Computed values

## O-vacancy defect near the interface of an amorphous ZrO2 film on amorphous Al2O3, interface 1, depth 0.6 Å into a-ZrO2, 3 zirconium neighbors
HISS results
remark: one site in one model; not converged with the cell's size; a lower structure may be missing; the same calculation in HSE06 missed its lab check
transition level above valence band of amorphous ZrO2 (+2/+1): 4.58 eV

## oxygen vacancy with 2 incorporated hydrogen atoms near the interface of amorphous ZrO2 on amorphous SiO2, at a depth of 0.3 Å in amorphous ZrO2 from interface 1
hybrid DFT (HSE06) results
remark: one site in one model; a metastable level; the passivant doesn't stay bonded at the defect; the defect moves or rebonds away from this site; this method missed its lab check
transition level above valence band of amorphous ZrO2 (+3/+2): 1.60 eV